r2SCAN+rVV10 run on La6TeSe2S3 in C2/m finished: lightness in the CIE L*a*b* color space = 55, CIE 1976 a* coordinate = 24, b* = 15, C* (CIELAB color) = 29
r²SCAN run on tetragonal Nb₂MnCo₉ in #123 finished: lightness in the CIE L*a*b* color space = 83, CIE 1976 a* coordinate = 0.00, b* = -1, C* (CIELAB color) = 1
r²SCAN run on hexagonal CrIr₃ in #194 finished: lightness in the CIE L*a*b* color space = 84, CIE 1976 a* coordinate = -2, b* = -3, C* (CIELAB color) = 4
r²SCAN run on rhombohedral Ba₈PtAu₄ in #166 finished: lightness in the CIE L*a*b* color space = 82, CIE 1976 a* coordinate = -5, b* = 17, C* (CIELAB color) = 18
r²SCAN run on orthorhombic ErNiGa₂ in #63 finished: lightness in the CIE L*a*b* color space = 78, CIE 1976 a* coordinate = 4, b* = 7, C* (CIELAB color) = 8
r²SCAN run on La3Au2N in C2/c finished: lightness in the CIE L*a*b* color space = 67, CIE 1976 a* coordinate = 5, b* = 8, C* (CIELAB color) = 9
r²SCAN run on NiGe2 in Cmce finished: lightness in the CIE L*a*b* color space = 80, CIE 1976 a* coordinate = -2, b* = 0.00, C* (CIELAB color) = 2
r²SCAN run on La10Sn3P3 in P-62m finished: lightness in the CIE L*a*b* color space = 72, CIE 1976 a* coordinate = 3, b* = 1, C* (CIELAB color) = 3
r²SCAN run on orthorhombic Hf₃Ru₄Ge in #47 finished: lightness in the CIE L*a*b* color space = 75, CIE 1976 a* coordinate = 1, b* = 0.00, C* (CIELAB color) = 1
r²SCAN run on rhombohedral Ca₃PdPt₈ in #160 finished: lightness in the CIE L*a*b* color space = 83, CIE 1976 a* coordinate = -2, b* = 6, C* (CIELAB color) = 6
r²SCAN run on monoclinic LaPdAu₁₁ in #12 finished: lightness in the CIE L*a*b* color space = 81, CIE 1976 a* coordinate = 1, b* = 6, C* (CIELAB color) = 6
r²SCAN run on orthorhombic AgZn₆Ga in #38 finished: lightness in the CIE L*a*b* color space = 95, CIE 1976 a* coordinate = -1, b* = 9, C* (CIELAB color) = 9
r2SCAN+rVV10 run on rhombohedral Ac₂IrBr in #166 finished: lightness in the CIE L*a*b* color space = 60, CIE 1976 a* coordinate = 2, b* = -2, C* (CIELAB color) = 3
r²SCAN run on orthorhombic Y₂Zn₅Ga in #63 finished: lightness in the CIE L*a*b* color space = 77, CIE 1976 a* coordinate = 3, b* = 3, C* (CIELAB color) = 5
r²SCAN run on Zr9Pt11 in I4/m finished: lightness in the CIE L*a*b* color space = 74, CIE 1976 a* coordinate = 3, b* = 2, C* (CIELAB color) = 3
r²SCAN run on orthorhombic La₃IrAg₂ in #65 finished: lightness in the CIE L*a*b* color space = 77, CIE 1976 a* coordinate = -3, b* = 1, C* (CIELAB color) = 3
r²SCAN run on tetragonal La₂Pd₃AlSi₄ in #115 finished: lightness in the CIE L*a*b* color space = 74, CIE 1976 a* coordinate = -1, b* = 2, C* (CIELAB color) = 2
r²SCAN run on orthorhombic BaPt₂Ge₂ in #63 finished: lightness in the CIE L*a*b* color space = 75, CIE 1976 a* coordinate = 1, b* = 8, C* (CIELAB color) = 8
r²SCAN run on orthorhombic YbMgGe in #62 finished: lightness in the CIE L*a*b* color space = 76, CIE 1976 a* coordinate = 0.00, b* = -3, C* (CIELAB color) = 3
r²SCAN run on CaSc5Ag6 in Immm finished: lightness in the CIE L*a*b* color space = 69, CIE 1976 a* coordinate = 6, b* = 3, C* (CIELAB color) = 7
r²SCAN run on tetragonal NbV₂Ga in #123 finished: lightness in the CIE L*a*b* color space = 80, CIE 1976 a* coordinate = -1, b* = 7, C* (CIELAB color) = 7
r²SCAN run on trigonal Ca₂PtIn₆ in #164 finished: lightness in the CIE L*a*b* color space = 83, CIE 1976 a* coordinate = 5, b* = 5, C* (CIELAB color) = 7
r²SCAN run on LiIn in Fd-3m finished: lightness in the CIE L*a*b* color space = 82, CIE 1976 a* coordinate = 0.00, b* = -5, C* (CIELAB color) = 5
r²SCAN run on monoclinic Pd₈AlGe₂ in #12 finished: lightness in the CIE L*a*b* color space = 79, CIE 1976 a* coordinate = 1, b* = 3, C* (CIELAB color) = 3